[DFT (PBE)] cotunnite SrF2, (010) facet, film thickness 7.5 Å: ionization potential = 7.3 eV; vs measured: SrF2 (Fm-3m): ionisation energy = 10.96 eV (printed as work function, counted from valence band top)
[DFT-LDA] Sn2SeS3 [P-3m1, trigonal], freestanding sheet, 2 layers thick: ionization potential = 6.6 eV
[optB86b-vdW] PbSiAs2 [R3m, rhombohedral], freestanding sheet, 1 ML (remark: doubtful): ionization potential = 3.9 eV
[DFT (r2SCAN)] MnPtSeS3, freestanding sheet (remark: doubtful): ionization potential = 6.4 eV
[hybrid DFT (HSE06)] zinc-blende HfC [F-43m], (110) surface, 7.1 Å film: ionization potential = 3.7 eV
[PBE0@PBE] MgZnTe2 [R3m], (11-20) surface, 4.4 Å film: ionization potential = 6.6 eV
[revPBE+D3] In2GaAsSb2 [Imm2, orthorhombic], (100) facet, film thickness 8.9 Å: ionization potential = 4.4 eV
[PBE+D3(BJ)] clinoenstatite-type MgGeO3, (001) facet, film thickness 10.3 Å: ionization potential = 6.7 eV